[r2SCAN] orthorhombic MgNi (No. 63): volumetric mass density = 4.80 g cm⁻³, E_compound − E_competing phases = 137 meV per atom, cohesive energy = 3.19 eV atom⁻¹, density of states at the Fermi level = 0.47 per eV per atom
[r2SCAN+rVV10] tetragonal BrLa3O2OsSbSi (No. 129): volumetric mass density = 7.44 g cm⁻³, E_compound − E_competing phases = 14 meV per atom, cohesive energy = 6.32 eV atom⁻¹, density of states at the Fermi level = 0.25 per eV per atom
[r2SCAN] monoclinic C3HfTa2 (No. 12): volumetric mass density = 13.87 g cm⁻³, E_compound − E_competing phases = -2 meV per atom, cohesive energy = 8.37 eV atom⁻¹, density of states at the Fermi level = 0.25 per eV per atom
[LDA] hexagonal As4KRh6 (No. 187): volumetric mass density = 9.57 g cm⁻³, density of states at the Fermi level = 0.44 per eV per atom
[revTPSS] W2Cr3Ga (P-3m1): volumetric mass density = 12.33 g cm⁻³, density of states at the Fermi level = 0.33 per eV per atom
[r2SCAN] monoclinic C6Nb2Sb2Ti7 (No. 12): volumetric mass density = 5.94 g cm⁻³, E_compound − E_competing phases = 15 meV per atom, cohesive energy = 6.49 eV atom⁻¹, density of states at the Fermi level = 0.43 per eV per atom
[r2SCAN] orthorhombic BaP3SnY (No. 63): volumetric mass density = 4.44 g cm⁻³, E_compound − E_competing phases = 103 meV per atom, cohesive energy = 4.29 eV atom⁻¹
[r2SCAN] LaCu3V4O12 (Im-3): volumetric mass density = 6.07 g cm⁻³, E_compound − E_competing phases = 60 meV per atom, cohesive energy = 5.70 eV atom⁻¹, density of states at the Fermi level = 0.32 per eV per atom
[r2SCAN] RhZr2N2Se2 (R-3m): volumetric mass density = 7.05 g cm⁻³, E_compound − E_competing phases = 115 meV per atom, cohesive energy = 5.85 eV atom⁻¹, density of states at the Fermi level = 0.34 per eV per atom
[r2SCAN+U] BaCdO2 (P3121): volumetric mass density = 5.97 g cm⁻³, E_compound − E_competing phases = 65 meV per atom
[r2SCAN] tetragonal Ag2Ca2Nd (No. 127): volumetric mass density = 5.10 g cm⁻³, E_compound − E_competing phases = 27 meV per atom, density of states at the Fermi level = 0.57 per eV per atom
[r2SCAN+rVV10] triclinic Ag2F30Hg4Ni3 (No. 2): volumetric mass density = 5.94 g cm⁻³, E_compound − E_competing phases = 8 meV per atom, cohesive energy = 2.74 eV atom⁻¹
[r2SCAN+rVV10] trigonal AsBF4Hg3Te (No. 156): volumetric mass density = 7.07 g cm⁻³, E_compound − E_competing phases = -63 meV per atom, cohesive energy = 3.39 eV atom⁻¹
[r2SCAN] monoclinic Co3Pd2Ru (No. 11): volumetric mass density = 10.54 g cm⁻³, E_compound − E_competing phases = 138 meV per atom, cohesive energy = 4.65 eV atom⁻¹, density of states at the Fermi level = 0.82 per eV per atom
[r2SCAN+rVV10] triclinic Al2Ga2Ge9O26Si (No. 2): volumetric mass density = 5.87 g cm⁻³, E_compound − E_competing phases = 37 meV per atom, cohesive energy = 5.39 eV atom⁻¹
[r2SCAN] orthorhombic ordered SnTe0.5Se0.5 (No. 26): volumetric mass density = 5.91 g cm⁻³, E_compound − E_competing phases = 17 meV per atom, cohesive energy = 3.16 eV atom⁻¹